1. ZnBeSe₂ (zinc beryllium selenide) in Pmc2₁, carriers: holes: a thermal average over PBEsol's bands (fitted to HSE06's, with spin-orbit coupling) hole conductivity effective mass (HSE06 bands) 0.577 m₀